DFT results

We ran DD-r2SCANH on MoAuLiO4 (I-4, tetragonal) and found that its computed E<sub>g</sub> (direct) is 4.250 eV.